DFT results

Crystal; Symmetry; Theory; Electron band mass [m_0]
PbSc2Se4; Pnma; r²SCAN+rVV10; 0.81
Tm2Mn2O7; Fd-3m; r²SCAN+U; 1.00
EuPO4; P21/c; r2SCAN meta-GGA; 17.00
La3PrZr4O14; R-3m; r2SCAN meta-GGA; 1.20
NbBr2Cl2; Immm; r²SCAN+rVV10; 2.90
K2TlCrCl8; P2/m; r²SCAN+U+rVV10; 1.20
C18H10Cl2N4O4; P-1; r²SCAN+rVV10; 2.20
ordered Mg0.25Zn0.75Se; I-42m; r2SCAN meta-GGA; 0.16